Within DFT (r2SCAN), CaZrCoSi (Pmc2₁) is found to have a maximum local magnetic moment of 1.27 Bohr magnetons, a saturation magnetic polarisation Js of 0.00 T, an abs((N_↑ − N_↓)/(N_↑ + N_↓)) at EF of 0.0 % and an energy change from FM to the most stable non-FM ordering of -26 meV per magnetic atom.
Within DFT (r2SCAN), Ba₃HgGa₂Al₃ (P6̄2m) is found to have a maximum local magnetic moment of 0.07 Bohr magnetons, a saturation magnetic polarisation Js of 0.00 T, an abs((N_↑ − N_↓)/(N_↑ + N_↓)) at EF of 2 % and an energy change from FM to the most stable non-FM ordering of 9 meV per magnetic atom.
Rh2ZrAl (Fm-3m) was studied in DFT (r2SCAN) (remark: the magnetic order is undecided), where its maximum local magnetic moment equals 0.11 Bohr magnetons, its saturation magnetic polarisation Js equals 0.05 T, its abs((N_↑ − N_↓)/(N_↑ + N_↓)) at EF equals 16 % and its energy change from FM to the most stable non-FM ordering equals 1 meV per magnetic atom.
Within DFT (r2SCAN), Cs₂V₂HBr₅ (Ama2) is found to have a maximum local magnetic moment of 1.88 Bohr magnetons, a saturation magnetic polarisation Js of 0.00 T and an energy change from FM to the most stable non-FM ordering of -164 meV per magnetic atom.
GaCrVO₄ (Imma) was studied in r2SCAN+U, where its maximum local magnetic moment equals 2.40 Bohr magnetons, its saturation magnetic polarisation Js equals 0.00 T and its energy change from FM to the most stable non-FM ordering equals -163 meV per magnetic atom.
Gd(SeO3)F (P21/m) was studied in DFT (r2SCAN), where its maximum local magnetic moment equals 6.85 Bohr magnetons, its saturation magnetic polarisation Js equals 0.78 T and its energy change from FM to the most stable non-FM ordering equals 0.0 meV per magnetic atom.
Within DFT (r2SCAN), UPtGe (P6₃mc) is found to have a maximum local magnetic moment of 2.23 Bohr magnetons, a saturation magnetic polarisation Js of 0.00 T, an abs((N_↑ − N_↓)/(N_↑ + N_↓)) at EF of 0.0 % and an energy change from FM to the most stable non-FM ordering of -26.2 meV per magnetic atom.
Within r2SCAN+U, RbVF₃ (P6₃/mmc) is found to have a maximum local magnetic moment of 2.20 Bohr magnetons, a saturation magnetic polarisation Js of 0.00 T and an energy change from FM to the most stable non-FM ordering of -131.9 meV per magnetic atom.
Within r2SCAN+U, HoCu₃Fe₄O₁₂ (Im3̄) (remark: 4f moments left out) is found to have a maximum local magnetic moment of 3.90 Bohr magnetons, a saturation magnetic polarisation Js of 0.00 T and an energy change from FM to the most stable non-FM ordering of -201 meV per magnetic atom.
Within DFT (r2SCAN), Fe4RhP (P-3m1) is found to have a maximum local magnetic moment of 2.96 Bohr magnetons, a saturation magnetic polarisation Js of 1.81 T, an abs((N_↑ − N_↓)/(N_↑ + N_↓)) at EF of 13 % and an energy change from FM to the most stable non-FM ordering of 96 meV per magnetic atom.
BaCrRuH6 (P42/mmc) was studied in DFT (r2SCAN), where its maximum local magnetic moment equals 2.79 Bohr magnetons, its saturation magnetic polarisation Js equals 0.00 T and its energy change from FM to the most stable non-FM ordering equals -12.6 meV per magnetic atom.
Within r2SCAN+rVV10, ReOCl₃ (rhenium oxytrichloride) (C2/m) (remark: the magnetic order is undecided) is found to have a maximum local magnetic moment of 0.09 Bohr magnetons, a saturation magnetic polarisation Js of 0.03 T, an abs((N_↑ − N_↓)/(N_↑ + N_↓)) at EF of 10 % and an energy change from FM to the most stable non-FM ordering of 2 meV per magnetic atom.
Within r2SCAN+U, Sr₃NiRhO₆ (R3̄c) is found to have a maximum local magnetic moment of 1.66 Bohr magnetons, a saturation magnetic polarisation Js of 0.08 T, an abs((N_↑ − N_↓)/(N_↑ + N_↓)) at EF of 100 % and an energy change from FM to the most stable non-FM ordering of -38 meV per magnetic atom.
Sc₂Fe₃Al (P6₃/mmc) was studied in DFT (r2SCAN), where its maximum local magnetic moment equals 2.42 Bohr magnetons, its saturation magnetic polarisation Js equals 0.00 T, its abs((N_↑ − N_↓)/(N_↑ + N_↓)) at EF equals 0.0 % and its energy change from FM to the most stable non-FM ordering equals -23 meV per magnetic atom.
Ba₅In₂Sb (I4/mcm) was studied in r2SCAN+rVV10 (remark: the magnetic order is undecided), where its maximum local magnetic moment equals 0.07 Bohr magnetons, its saturation magnetic polarisation Js equals 0.04 T, its abs((N_↑ − N_↓)/(N_↑ + N_↓)) at EF equals 17 % and its energy change from FM to the most stable non-FM ordering equals 3.7 meV per magnetic atom.
Within r2SCAN+rVV10, KFeSe₂ (C2/c) is found to have a maximum local magnetic moment of 3.31 Bohr magnetons and a saturation magnetic polarisation Js of 0.00 T. Measurements on it find an ordered moment of 3 μB (for Fe, moment perpendicular to chain).
FeCl₃ (ferric chloride) (Im3̄) was studied in r2SCAN+U+rVV10, where its maximum local magnetic moment equals 3.99 Bohr magnetons, its saturation magnetic polarisation Js equals 0.00 T and its energy change from FM to the most stable non-FM ordering equals -157.9 meV per magnetic atom. As measured, FeCl3 (R-3) has an ordered moment of 4.3 μB (for Fe, 4.2 K).
Within r2SCAN+rVV10, TlFeBr₄ (Pnna) is found to have a maximum local magnetic moment of 3.76 Bohr magnetons, a saturation magnetic polarisation Js of 0.00 T and an energy change from FM to the most stable non-FM ordering of -13 meV per magnetic atom.
Zr₃Se₂Br₆ (P3̄m1) was studied in r2SCAN+rVV10, where its maximum local magnetic moment equals 0.18 Bohr magnetons, its saturation magnetic polarisation Js equals 0.00 T, its abs((N_↑ − N_↓)/(N_↑ + N_↓)) at EF equals 0.0 % and its energy change from FM to the most stable non-FM ordering equals -4 meV per magnetic atom.
Within DFT (r2SCAN), MnO(OH) (manganese oxyhydroxide) (Cm) is found to have a maximum local magnetic moment of 3.21 Bohr magnetons, a saturation magnetic polarisation Js of 0.00 T and an energy change from FM to the most stable non-FM ordering of -56 meV per magnetic atom.
Within r2SCAN+rVV10, Ni(NH₃)₂I₂ (diamminenickel(II) iodide) (P2/m) is found to have a maximum local magnetic moment of 1.47 Bohr magnetons, a saturation magnetic polarisation Js of 0.00 T and an energy change from FM to the most stable non-FM ordering of -8 meV per magnetic atom.
Within DFT (r2SCAN), Fe₂TiAl (P4/mmm) is found to have a maximum local magnetic moment of 1.97 Bohr magnetons, a saturation magnetic polarisation Js of 0.00 T, an abs((N_↑ − N_↓)/(N_↑ + N_↓)) at EF of 0.0 % and an energy change from FM to the most stable non-FM ordering of -71 meV per magnetic atom. When Fe2TiAl (phase not stated) is measured, the saturation moment per atom is 0.0275 μB (4.2 K).
HgNiO2 (P63/mmc) was studied in r2SCAN+rVV10, where its maximum local magnetic moment equals 1.59 Bohr magnetons, its saturation magnetic polarisation Js equals 0.00 T and its energy change from FM to the most stable non-FM ordering equals -37.5 meV per magnetic atom.
Within DFT (r2SCAN), Li₇CuF₉ (Cm) (remark: the magnetic order is undecided) is found to have a maximum local magnetic moment of 0.80 Bohr magnetons, a saturation magnetic polarisation Js of 0.08 T and an energy change from FM to the most stable non-FM ordering of 0.0 meV per magnetic atom.